Calculated properties

- Cu$_{5}$Pd$_{6}$As (Immm): r2SCAN ρ × λ (worst axis) 18.8 ×10⁻¹⁶ Ω m²
- Sc2Mg2Pd3 (R-3m): r2SCAN ρ × λ (worst axis) 17.1 ×10⁻¹⁶ Ω m²
- IrYCaO$_{6}$ (P$\bar{3}$1c): r2SCAN ρ × λ (worst axis) 78.0 ×10⁻¹⁶ Ω m², transport spin polarisation 100 %
- Fe$_{3}$MnB$_{4}$ (Pmm2): r2SCAN ρ × λ (worst axis) 15.7 ×10⁻¹⁶ Ω m², transport spin polarisation 31 %